Computed values

Formula  Space group  System  Theory  Remark  Result
SrTeO4  Pbcn, no. 60  -  DFT (r2SCAN)  -  E_form -1.96 eV atom⁻¹
BaCaZnS3  Cmcm, no. 63  -  PBE0  -  calculated width of the largest electronic gap close to E_F 3.903 eV; calculated E_gap (HOMO-LUMO) 3.903 eV
Hf4NO (001)  P21/c, no. 14  14.0 Å thick layer  HISS  -  calculated E_gap 0.00 eV
rock-salt ZnO  Fm-3m, no. 225  Zr_Zn, site fraction 1/27  DFT (r2SCAN)  -  a-axis lattice constant 4.315 Å; mean distance between the dopant and its 6 nearest neighbours 2.112 Å; relative change in volume per atom 3.357 %
orthorhombic CsMnO4  Pnma  (001) surface, 11.9 Å film  HISS+SOC  -  calculated lowest direct bandgap 4.179 eV
Pb2HgS2I2 (010)  C2/m, no. 12  6.6 Å thick layer  DFT (PBEsol)  -  electron affinity 3.84 eV
In2VO5  Cmcm, no. 63  -  DFT (r2SCAN)  -  maximum local spin moment 0.845 Bohr magnetons
CaRhBi2  P4/nmm, no. 129  -  DFT (PBEsol)  -  average DOS within approximately ±0.2 eV of the Fermi level 0.681 states/eV per atom; polycrystalline shear modulus in the Voigt-Reuss-Hill approximation 24.47 GPa; Young's modulus E in the Hill approximation 63.71 GPa; C11 93.11 GPa; C12 49.81 GPa; C13 32.00 GPa
AuCu2Zn (110)  Pmm2, no. 25  4.3 Å thick layer  DFT (r2SCAN)  -  E_surf 1.08 J/m2
MgPt3  Cmmm  Li substituting for Mg, 1 in 8  OFR2  doubtful: it includes the strain energy of another functional's geometry  ΔE_sub 0.43 eV
HfCrFeAl  F-43m, no. 216  neutral v_Hf, 32-atom supercell, elemental reference states  SCAN+rVV10  doubtful: it includes the strain energy of another functional's geometry  energy of formation 4.56 eV
BaScAu  P4/nmm, no. 129  Zr_Sc, site fraction 1/8  r²SCAN+SOC  -  ΔE_sub 0.51 eV
Ti2Ta3Ge3  P63/mcm, no. 193  -  DFT-LDA  doubtful: a reported test of magnetic order or of stability may not show what is said of it  average DOS within approximately ±0.4 eV of the Fermi level 0.806 states/eV per atom
MnCrCo2Ge2  C2/m, no. 12  -  N12  -  average DOS within approximately ±0.4 eV of the Fermi level 0.955 states/eV per atom; spin polarisation in the vicinity of the Fermi level -7.76 %; maximum local spin moment 2.688 Bohr magnetons
SrYGa  P4/nmm, no. 129  neutral Y_Sr, 24-atom supercell, elemental reference states  hybrid DFT (HSE06)  doubtful: it includes the strain energy of another functional's geometry  energy of formation 0.39 eV
AgCu3  P4/mmm  Zn substituting for Ag, 25% Zn  hybrid DFT (HSE06)  -  average DOS within approximately ±0.4 eV of the Fermi level 0.213 states/eV per atom